## tetragonal Cs8K2Cu2O4TeS [I4/mmm, no. 139]
r²SCAN results
enthalpy of mixing ΔH_mix from the P4/mmm end members Cs4KCuO2Te and Cs4KCuO2S: -0.854 meV per atom